Calculated properties

When CsBaB3O6 [P321] is calculated with r2SCAN shifted to the HSE06 gap, the RI (long-wavelength limit) is 1.61, the ε_inf is 2.60, the n(589 nm) is 1.63, the static electronic birefringence is 0.062, the Δn(589 nm) is 0.065 and the reciprocal dispersive power is 67.